Computed values

Within PET-OMat-S (machine-learned potential), Pt incorporated on the Ag sublattice (next to 12 Ag) in AuAg7 (Fm-3m) (1 in 28) is found to have a substitution energy of -0.11 eV. Pd substituting for Co in CoNiSi4 (Pmmn) (1 in 4) was studied in MACE-MPA-0 (machine-learned potential), where its substitution energy equals 1.22 eV. Sn substituting for In in Pd2InGa (P4/mmm) (1 in 8) was studied in DFT-r2SCAN, where its substitution energy equals 0.48 eV. Within DFT-HSE06, C incorporated on the As sublattice in Sr2CaNAs (Imma) (1 in 6) is found to have a substitution energy of 6.26 eV. Pt incorporated on the Au sublattice (14-fold site) in Ca4Au3Sb (I4/mmm) (1 in 12) was studied in SevenNet-0 (machine-learned potential), where its substitution energy equals 0.10 eV. Os substituting for Ru (site 1 of 3) in Sc6Ru5Fe (C2/m) (1 in 10) was studied in PET-OMat-S (machine-learned potential), where its substitution energy equals 0.32 eV. S substituting for F (site 1 of 2) in Cd4OF6 (P42/nmc) (1 in 24) was studied in DFT-r2SCAN, where its substitution energy equals 5.45 eV. P incorporated on the Se sublattice (next to 2 Cd and 2 Zn) in ordered Cd0.375Zn0.625S0.625Se0.375 (Cm) (1 in 6) was studied in DFT-r2SCAN, where its substitution energy equals 2.08 eV. Mo incorporated on the Pt sublattice in fluorite-type PtAl2 (1 in 16) was studied in r2SCAN+SOC, where its substitution energy equals 4.66 eV. S incorporated on the Se sublattice (3-fold site) in In3Se4 (R-3m) (1 in 16) was studied in r2SCAN+D3(BJ), where its substitution energy equals -0.19 eV. Cd incorporated on the In sublattice in AgInSe2 (R-3m) (1 in 7) was studied in OFR2 (remark: doubtful: it includes the strain energy of another functional's geometry), where its substitution energy equals 0.49 eV. Co incorporated on the Ge sublattice in thortveitite-type Sc2Ge2O7 (1 in 8) was studied in DFT-PBEsol, where its substitution energy equals 3.79 eV. Within SevenNet-l3i5 (machine-learned potential), Cd incorporated on the In sublattice (site 1 of 2) in CrAu12In3 (P4/mmm) (1 in 6) is found to have a substitution energy of 0.00 eV. A substitutional Be impurity in Co (Fm-3m) (1 in 27) was studied in SevenNet-l3i5 (machine-learned potential), where its substitution energy equals -0.49 eV. Within DFT-r2SCAN, Pb incorporated on the Si sublattice in Ba2Pt5Si (I4mm) (1 in 4) is found to have a substitution energy of 1.85 eV. Nb incorporated on the Hf sublattice (site 1 of 2) in CaHf4S8 (R-3m) (1 in 8) was studied in OFR2 (remark: doubtful: it includes the strain energy of another functional's geometry), where its substitution energy equals 1.61 eV. Within DFT-HSE06, Ge incorporated on the In sublattice in Au2Zn2In (I4/mmm) (1 in 5) is found to have a substitution energy of 0.78 eV. Al incorporated on the Co sublattice in Heusler Co2FeSi (1 in 16) was studied in OFR2 (remark: doubtful: it includes the strain energy of another functional's geometry), where its substitution energy equals 1.49 eV. Within MACE-MPA-0 (machine-learned potential), B substituting for C (site 2 of 2) in Hf4GaC3 (P63/mmc) (1 in 18) is found to have a substitution energy of 1.27 eV. Lu substituting for Y (14-fold site) in Mg3Y4Ir (P4/mmm) (1 in 16) was studied in DFT-HSE06, where its substitution energy equals 0.09 eV. Within DFT-r2SCAN, Bi incorporated on the Si sublattice in ZrSiO4 (I4_1/amd) (1 in 8) is found to have a substitution energy of 9.58 eV. Within AM05, Pt substituting for In in In2Ge2O7 (Fd-3m) (1 in 8) (remark: doubtful: it includes the strain energy of another functional's geometry) is found to have a substitution energy of 4.25 eV. Se substituting for F in LaSF (P-6m2) (1 in 18) was studied in WC (remark: doubtful: it includes the strain energy of another functional's geometry), where its substitution energy equals 6.96 eV. Within MS0, P substituting for S (site 2 of 2) in Ge3S2Se (P21/m) (1 in 8) (remark: doubtful: it includes the strain energy of another functional's geometry) is found to have a substitution energy of 0.77 eV. As substituting for Se in Ag2CdSiS2Se2 (C2) (1 in 8) was studied in DFT-r2SCAN, where its substitution energy equals 1.55 eV. Within mBEEF, Hg incorporated on the Ag sublattice in AgCd2InSe4 (I-42m) (1 in 4) (remark: doubtful: it includes the strain energy of another functional's geometry) is found to have a substitution energy of 0.83 eV. Within DFT-r2SCAN, Pb substituting for Sr in Sr2SnO4 (P42/ncm) (1 in 8) is found to have a substitution energy of 4.15 eV. Within DFT-PBEsol, Se substituting for Te (next to 1 Be) in BeCd4Te5 (Cm) (1 in 15) is found to have a substitution energy of -0.43 eV. Cu substituting for Si (next to 2 Ge and 8 W) in W10GeSi5 (C2) (1 in 10) was studied in PET-OMAD-S (machine-learned potential), where its substitution energy equals 0.45 eV. Se incorporated on the S sublattice in AgInGeS4 (I-4) (1 in 20) was studied in DFT-r2SCAN, where its substitution energy equals 0.17 eV. Within DFT-r2SCAN, Ag incorporated on the Li sublattice in LiPd2 (Fd-3m) (1 in 8) is found to have a substitution energy of 0.89 eV. Within DFT-PBEsol, Ag incorporated on the Pt sublattice (next to 5 Al and 7 Pt) in Pt5Al3 (Pbam) (1 in 20) is found to have a substitution energy of 1.21 eV.